DFT results

Li2LaBiSe4 (P2/m), P substituting for Se (next to 2 Bi, 1 La and 3 Li), 1 in 16 by HSE06 (remark: doubtful: it includes the strain energy of another functional's geometry) → ΔE$_{sub}$ 2.66 eV
Al2Si2O7 (P21/c) by N12-SX → theoretical band gap 7.59 eV
SnNb$_{8}$ (I4/mmm, no. 139), (100) slab, 9.8 Å film by r2SCAN → density of states within about 0.2 eV of the Fermi energy 1.132 states/eV per atom
In4GaAs3Sb2 (Cm), (010) surface, 6.6 Å film by PBEsol+D3(BJ) → ionization potential (IP) 4.75 eV
MnNa$_{2}$GeO$_{4}$ (Pc, no. 7), neutral germanium-site vacancy, 32-atom cell by HSE06 → theoretical maximum bandgap in the neighbourhood of the Fermi energy 2.885 eV, theoretical gap between the highest occupied and lowest unoccupied levels 2.885 eV, total spin moment per cell 16 Bohr magnetons, maximum site-projected spin moment 3.277 Bohr magnetons
Ru$_{5}$Zr$_{4}$Y (P4/mmm, no. 123), (101) slab, 9.6 Å film by r2SCAN+rVV10 → work function Φ 3.63 eV
AgCuNiSn (P21/m), (010) surface, 8.6 Å film by PBEsol → work function Φ 4.65 eV
HfRh6Al5 (C2/m), neutral Al vacancy (site 2 of 3), 36-atom cell, from the pure elements by PET-OMat-S (machine-learned potential) → defect formation enthalpy ΔH$_{f}$ 2.24 eV
ordered In$_{0.125}$Al$_{0.875}$P$_{0.25}$As$_{0.75}$ (Pm, no. 6), neutral arsenic self-interstitial, 32-atom cell by PBEsol → theoretical maximum bandgap in the neighbourhood of the Fermi energy 0.226 eV, theoretical gap between the highest occupied and lowest unoccupied levels 0.000 eV
magnesium carbodiimide (Pnma, no. 62), (010) slab, 4.9 Å film by HSE06 → electron affinity χ 1.57 eV
SnAuPd$_{2}$Sb (P3m1, no. 156), gallium replacing tin, 1 in 6 by r2SCAN+rVV10+SOC (remark: doubtful: it includes the strain energy of another functional's geometry) → ΔE$_{sub}$ -0.46 eV
Pd$_{2}$PtHf (Cmcm, no. 63) by r2SCAN-L → theoretical band gap 0.00 eV
ordered In$_{0.875}$Al$_{0.125}$Sb (Amm2, no. 38) by r2SCAN → lattice parameter a 9.205 Å, unit-cell edge length b 9.209 Å, lattice parameter c 12.98 Å
Al$_{2}$NiRu$_{2}$ (I4mm, no. 107), (110) slab, 6.2 Å film by optB86b-vdW → density of states within about 0.2 eV of the Fermi energy 1.148 states/eV per atom
Ta$_{4}$LaO$_{12}$ (Im$\bar{3}$m, no. 229) by r2SCAN+SOC → density of states within about 0.4 eV of the Fermi energy 0.379 states/eV per atom
LuNiAl2 (Cmcm), (001) surface, 6.8 Å film by PBEsol → surface energy γ 1.99 J/m^2